formula	space group	system	method	remark	result
InGa2P3	P2	-	PBEsol	-	theoretical largest energy gap near the Fermi level 1.120 eV; theoretical HOMO-LUMO gap 1.120 eV
SnCs2Cl4Br2	No. 139	-	DD-r2SCANH	doubtful	theoretical largest energy gap near the Fermi level 4.973 eV
dicalcium aluminate	No. 46	selenium incorporated on the oxygen sublattice (site 3 of 3), 1 in 20	GW (G0W0@r2SCAN)	-	theoretical largest energy gap near the Fermi level 5.700 eV; theoretical HOMO-LUMO gap 5.700 eV
CN	No. 58	boron incorporated on the carbon sublattice, 1 in 16	HSE06	-	theoretical largest energy gap near the Fermi level 4.361 eV; theoretical HOMO-LUMO gap 0.000 eV
Ruddlesden-Popper barium orthostannate	No. 139	copper incorporated on the tin sublattice, 1 in 5	HSE06	-	theoretical largest energy gap near the Fermi level 2.647 eV; theoretical HOMO-LUMO gap 1.414 eV; total magnetic moment per cell 1 Bohr magnetons; largest single-site spin moment (m_max) 0.570 Bohr magnetons
hafnium pyrovanadate	No. 205	antimony incorporated on the hafnium sublattice, 1 in 4	HSE06	doubtful: a hybrid seldom loses a moment, so this one has probably kept a false state from its start	theoretical largest energy gap near the Fermi level 3.673 eV; theoretical HOMO-LUMO gap 0.000 eV; total magnetic moment per cell 0.000 Bohr magnetons; largest single-site spin moment (m_max) 0.000 Bohr magnetons
Sc4GaAl2N7	Cm	-	HSE06	-	theoretical largest energy gap near the Fermi level 1.862 eV; theoretical HOMO-LUMO gap 1.862 eV
BaAl2Se2Te2	Cccm	-	PBEsol	-	theoretical largest energy gap near the Fermi level 2.017 eV; theoretical HOMO-LUMO gap 2.017 eV